## (2×1)-reconstructed Si0.5Ge0.5(100) surface with each dimer atom terminated by one hydrogen atom, etch step (*Ge)(*GeH)(*Si)SiH + H(g) → (*GeH)(*Si)SiH2 + *Ge• (H• breaking the Si-Ge back bond, from the Si side), at a site with one Si that starts bonded to H at 1.49, Si at 2.36, Ge at 2.40 and Ge at 2.45 Å, whose 2.40 Å bond breaks, 1.22 nm² cell
r²SCAN+rVV10 results
remark: this method missed its lab check on barriers; no saddle was found; one random arrangement of the alloy; semilocal DFT tends to lower or remove radicals' barriers
activation energy relative to the start of the reaction path: 0.00 eV

## two H at a single O vacancy site in amorphous In Zn oxide with In and Zn in the atomic ratio 1:1, site mean
r2SCAN results
remark: a learned potential made the glass; not checked against measurements
reaction energy of H2 gas with the vacancy to fill it, per H atom, charge 0 empty and 0 filled, Fermi level at the conduction band edge (CBM), negative if favorable: 0.31 eV
reaction energy of H2 gas with the vacancy to fill it, per H atom, charge +2 empty and 0 filled, Fermi level at the conduction band edge (CBM), negative if favorable: 0.76 eV

## Cu2O(100) surface bearing 5.6 bridging OH groups per nm², representing the native oxide of copper, reaction Mo(NtBu)2(NMe2)2 → Mo(NtBu)2(NMe2)* + NMe2* (with further changes of bonds; Mo(NtBu)2(NMe2)2 = bis(tert-butylimido)bis(dimethylamido)molybdenum), in-plane cell area 1.43 nm², pressure of the gas 10 Pa
transition-state theory on r²SCAN+rVV10 results
remark: this method missed its lab check on sticking probabilities; a lower path may exist; with estimated vibrations
log10 of the first-order pre-exponential factor for reaction of the adsorbed species in s⁻¹ at 250 °C: 10.8
log10 of the surface reaction rate constant relative to the adsorbed state, k in s⁻¹, T = 250 °C: 1.6

## hydroxylated monoclinic ZrO2(-111), with 4.5 bridging OH per nm², surface Zr atom (bonded to 6 O, and to F of the adsorbate; 1.6 Å below the adsorbate-free surface's top heavy atom) beside reacted CF3COOH (split into C2F3O2 (on Zr) and H (on O)), coverage 0.75 per nm²
r²SCAN+rVV10 results
remark: other products may be lower
length of the shortest zirconium–oxygen bond: 1.99 Å
maximum Zr–O bond length: 2.30 Å
length of the Zr-F bond to the adsorbed species: 2.59 Å

## ruthenium at the Σ5 (210)[001] symmetric tilt grain boundary in fcc rhodium, one solute per 0.81 nm² of boundary area
PBEsol results
remark: the same calculation in r2SCAN missed its lab check
ΔE_seg for the most stable segregation site, bulk Rh substitutional reference (negative = attractive): -0.05 eV

## the aqueous conversion of [Ga(C6H4O2)2(H2O)]⁻ (trigonal bipyramidal, singlet, ligand bound by 4 phenolic O) to [Ga(C6H4O2)2(H2O)2]⁻ (octahedral, singlet, ligand bound by 4 phenolic O), balanced by liquid water; ligand, in any protonation state: catecholate
LC-ωPBE-D3(BJ)/SMD//B3LYP-D4 with no outer waters results
remark: not checked against measurements
standard Gibbs free energy change at 25 °C: 11.2 kJ/mol

## Ir(111), with a quarter layer of O in fcc hollows (2×2), Cl atom (in CH3AlCl; bonded to Al) of reacted AlMe2Cl (split into CH3AlCl (on Ir and O) and CH3 (on O)), coverage 0.98 per nm²
RPBE ΔSCF on r²SCAN+rVV10 geometries results
remark: not checked against measurements; other products may be lower
core-level Cl 2p3/2 binding-energy shift (relative to Cl bonded to Al in gaseous AlMe2Cl, after adding the adsorbate-free surface's work function): -1.32 eV

## a-Si3N4 slab terminated by NH2 (4.3 nm⁻²) and NH (4.3 nm⁻²), reaction [C4H7O2]* + Mo(CO)6 → [C4H7O2]Mo(CO)5* + CO at a full inhibitor layer of butanoic acid (bound by nPrCOOH + NH2* → C4H7O2* + NH3; 4.3 per nm²), less one molecule per cell,, in-plane cell area 1.16 nm², pressure of the gas 10 Pa
transition-state theory on ωB97M-V//r²SCAN+rVV10 results
remark: not checked against measurements; its edge-sharing tetrahedra may be unusually reactive; one patch of a glass that a learned potential made; the slab has a lower form; with estimated vibrations
base-10 logarithm of the per-site net rate in s⁻¹ at 150 °C, assuming no competing reactions: -8.7
base-10 logarithm of the per-site net rate in s⁻¹ at 250 °C, assuming no competing reactions: -7.1
base-10 logarithm of the per-site net rate in s⁻¹ at 350 °C, assuming no competing reactions: -6.0

## α-cristobalite SiO2(101) with 4.9 single silanols per nm², C atom (in C9H23Al2O2; bonded to H, O and 2 C; one of 2 alike) of the adsorbed product of the step O-SiMe3* + [AlMe2(OiPr)]2 → O-Al2Me3(OiPr)2* + SiMe4 (earlier: SiMe3(NMe2) binds at O-H and loses NMe2 as HNMe2), coverage 0.61 per nm²
r²SCAN on r²SCAN+rVV10 geometries results
remark: the product may have lower forms
ground-state Bader charge of C: 0.49 e
final-state Bader charge of C, including the core-hole charge: -0.59 e
number of electrons gained by the adsorbate on core-hole formation from Bader analysis, which overestimates the charge transfer: 0.06
spread of the C 1s initial-state shifts across like atoms (highest minus lowest): 0.15 eV

## In-doped tetragonal (P42/nmc) HfO2 with In on 6.25% of cation sites and compensating vacancies on 1.56% of O sites, in-plane lattice fixed to the polar phase's (001) plane at -2% biaxial strain, most stable orientation of this phase, one Hf30In2O63 special quasirandom structure
r²SCAN+rVV10 results
remark: not checked against measurements; the tetragonal cell is distorted, and is tetragonal only on average
pseudocubic short-axis length: 4.928 Å
middle pseudocubic lattice parameter: 5.127 Å
longest edge of the pseudocubic cell: 5.131 Å

## adsorbate-free Mo(110), C atom (bonded to 3 H and N; one of 8 alike) of intact adsorbed Hf(NMe2)4, surface coverage 0.89 nm⁻²
r²SCAN+rVV10 results
r(C-H): 1.10 Å
r(C-N): 1.45 Å
height above the topmost non-hydrogen atom of the adsorbate-free surface: 5.4 Å

## gaseous PH2I⁻, doublet, anion of: iodophosphine
ωB97X-D3(BJ) results
harm. freq. (mode 1/6, ascending): 127 cm⁻¹
harm. freq. (mode 2/6, ascending): 349 cm⁻¹
harm. freq. (mode 3/6, ascending): 395 cm⁻¹
harm. freq. (mode 4/6, ascending): 1122 cm⁻¹
harm. freq. (mode 5/6, ascending): 2426 cm⁻¹
harm. freq. (mode 6/6, ascending): 2432 cm⁻¹

## gaseous SiH2, name: silylene
B2GP-PLYP-D3(BJ)//ωB97X-D3(BJ) results
IP_vert: 9.33 eV
first adiabatic ionization energy: 8.90 eV
EA_adiab: 1.03 eV

## amorphous oxide with a metal composition of In:Ga:Zn = 3:1:2, Zn atom (bonded to 5 O at 1.99 to 2.39 Å), pristine structure from quench run 5
r²SCAN with semicore states results
remark: such values missed their lab check; a learned potential made the glass; the sign means little, as η is near 1
⁶⁷Zn quadrupolar coupling constant C_Q: 18.5 MHz

## h-BN (P6_3/mmc, hexagonal), Pb_{B} center, growth conditions chosen to minimise the dopant's formation energy, chemical potentials of 0 eV (Pb) and -1.77 eV (B) referenced to the elements
r²SCAN+rVV10 with HSE06 band edges results
remark: not converged with the cell's size; not checked against measurements
energy of formation for net charge +1 with the electron chemical potential at the VBM: 6.05 eV
energy of formation for net charge -1 with the electron chemical potential at the VBM: 9.26 eV
energy of formation for net charge -2 with the electron chemical potential at the VBM: 14.94 eV
defect formation enthalpy with the Fermi energy at midgap: 6.50 eV

## the gas-phase ligand exchange Cu(acac)2 + SiH2Cl2 → CuH(acac) + SiHCl2OC(CH3)(CHC(CH3)(O)), acac: acetylacetonate
transition-state theory with Eckart tunneling on r²SCAN-D4//ωB97X-D3(BJ) results
remark: not checked against measurements
log₁₀[k_∞(100 °C)/(cm³ molec⁻¹ s⁻¹)]: -22.6
log₁₀[k_∞(200 °C)/(cm³ molec⁻¹ s⁻¹)]: -21.1
log₁₀[k_∞(300 °C)/(cm³ molec⁻¹ s⁻¹)]: -20.2
log₁₀[k_∞(400 °C)/(cm³ molec⁻¹ s⁻¹)]: -19.5

## cyclo[C(CCH3)CHCHCHCH] adsorbed on Si-terminated CoSi2(111)
optB88-vdW//rev-vdW-DF2 results
remark: the same calculation in rev-vdW-DF2 missed its lab check
energy of formation from CH4(g) and H2(g): 7.42 eV

## an isolated pair of neutral Kr and W atoms, lowest electronic state found, spin-unrestricted
scalar-relativistic r²SCAN results
spin-squared expectation value ⟨S²⟩ at 2.4 Å: 12.01
spin-squared expectation value ⟨S²⟩ at 2.6 Å: 12.01
spin-squared expectation value ⟨S²⟩ at 2.8 Å: 12.01
spin-squared expectation value ⟨S²⟩ at 3 Å: 12.01
spin-squared expectation value ⟨S²⟩ at 3.25 Å: 12.01

## HfO2 (P2_1/c, monoclinic), baddeleyite, a < b < c, β = 100°, uniaxial strain perpendicular to (100), transverse lattice vectors fixed
HSE06 on r²SCAN geometries results
remark: past the first instability in r2SCAN; on a coarse k-mesh that may miss the band edges
band gap at the r2SCAN maximum stress: 4.98 eV

## La,Y-codoped t-HfO2 (P42/nmc) with 6.25% La and 6.25% Y on the cation sublattice and 3.12% of O sites vacant for charge compensation, stress-free, Hf28La2Y2O62 SQS supercell, one configuration
r²SCAN+rVV10 results
remark: the tetragonal cell is distorted, and is tetragonal only on average
cell volume per cation: 33.78 Å³

## amorphous In-Zn oxide (In:Zn = 5:1), In atom (neighbours O at 2.05, 2.09, 2.11, 2.18 and 2.23 Å; nearest metal In at 3.26 Å; 2.74 Å from the defect) at an O vacancy (charge +1; the missing O was bonded to 3 In and 1 Zn; nearest metals In at 1.7 Å, Zn at 2.4 Å, In at 2.7 Å, In at 2.9 Å and In at 2.9 Å)
HSE06 on r²SCAN geometries results
remark: a learned potential made the glass; it may ionize in a larger cell; this form is never the stable one in HSE06
integrated s spin density within the atom's PAW sphere: 0.011 electrons
on-site p spin magnetisation within the PAW radius: 0.006 electrons
d spin density integrated over the atom's PAW sphere: 0.004 electrons

## adsorbed SiH3I on the Si termination of C49-TiSi2(021) (indexed with a < c < b)
rev-vdW-DF2 results
remark: this method missed its lab check; some starts fell apart, so it may be short-lived
E_ads (negative if bound): -0.40 eV
formation energy w.r.t. SiH4(g) + HI(g) + H2(g): -1.05 eV

## F-doped SnO2 (P42/mnm, 3.12% of O sites substituted, 1.7×10²¹ cm⁻³), without spin-orbit coupling, periodic arrangement of neutral dopant atoms, undoped bulk r2SCAN cell dimensions
r2SCAN results
remark: not checked against measurements
Fermi energy measured from the bottom of the conduction band for rigid filling of the undoped host bands with as many electrons: 1.580 eV
Fermi-level DOS of the undoped crystal in the rigid-band approximation (RBA) at the same electron density n: 2.3e+21 per eV per cm³

## Pt(MeCp)Me3 adsorbed on AlN(0001), with NH2 on three in four of the top Al atoms and NH3 on the rest, molecular adsorption, coverage 1.00 nm⁻²
r²SCAN+rVV10 results
remark: the slab has an unscreened polarization field
closest-contact distance between adsorbate H and surface N atoms not bonded to each other: 2.58 Å

## Co-doped (10-13)[1-210] symmetric tilt GB in hcp Ru, one solute per 0.67 nm² of boundary area
PBEsol results
remark: the same calculation in r2SCAN missed its lab check
ΔE_seg for the most stable segregation site, bulk Ru substitutional reference (negative = attractive): -0.27 eV

## bare TiN(100), H2O adsorbed on a full inhibitor layer of ethanol (bound by EtOH → C2H5O* + ½ H2; 6.7 per nm²), 1.78 nm² cell
r²SCAN+rVV10 results
remark: this method missed its lab check on layers' densities and losses; the reference surface relaxed to a lower form
molecular adsorption energy (negative if bound): -1.07 eV

## amorphous In-Ga-Zn oxide (In:Ga:Zn = 1:3:2), O atom (bonded to 1 Ga and 2 Zn; 2.77 Å from the defect) at an O vacancy holding two H (charge 0; as two H on metals; the missing O was bonded to 2 Ga and 1 Zn; nearest metals Ga at 1.9 Å, Ga at 2.0 Å, Zn at 2.2 Å, Ga at 3.1 Å and Ga at 3.2 Å)
r2SCAN results
remark: not checked against measurements; a learned potential made the glass; with the core hole its sign may differ
initial-state contribution to the O 1s binding energy shift from the average over O atoms in the defect-free film: -0.38 eV
initial-state chemical shift of the O 1s XPS binding energy from the same atom's defect-free value: -0.15 eV

## LuSn2 (Cmcm, orthorhombic), r2SCAN-relaxed structure, c < a < b
HSE06 results
ballistic conductance per unit area across the (111) plane: 0.522 ×10¹⁵ S/m²

## splitting of CHNH2* into NH2* and CH* on the (010) face of NiSi terminated by nickel and silicon (b the shortest axis, c the longest)
RPBE//rev-vdW-DF2 results
forward barrier E_a,fwd, referenced to the adsorbed reactant: 0.98 eV

## hydroxylated wurtzite ZnO(0001), with 5.6 bridging OH per nm², reacted acetylacetone (enol) (split into C5H7O2 (on Zn) and H (on O)), coverage 0.92 per nm²
r²SCAN on r²SCAN+rVV10 geometries results
remark: the slab has an unscreened polarization field; other products may be lower
vacuum level with the adsorbate relative to that of the adsorbate-free surface: 0.31 eV

## dissociative (e,2e) reaction of gas-phase RhOF2 leading to neutral RhF2 and the O⁺ ion
r²SCAN-D4//ωB97X-D3(BJ) results
remark: not checked against measurements
0 K thermochemical limit for the reaction: 17.48 eV

## the reaction Ta(CO)4* → Ta(CO)3* + CO* on Al-terminated Al3Ta(110)
RPBE//rev-vdW-DF2 results
forward barrier E_a,fwd, referenced to the adsorbed reactant: 0.38 eV